Computed values

When Mg2Co2N (space group P4/mmm) is calculated with PBE (remark: not the ground state), the volume is 13.2 Å³/atom.